Simulation summary

With PET-MAD-S 1.6 (machine-learned potential), we obtain for Zn3HfRh8 (space group No. 156) (remark: without LO-TO splitting) a highest-frequency Γ mode without LO–TO splitting of 334 cm^-1. Calculations on MoNbCSi (space group No. 160) (external pressure of 3 GPa) with LAK yield a density of states within about 0.2 eV of the Fermi energy of 0.802 states/eV per atom and an average vF of 3.758 10⁵ m/s.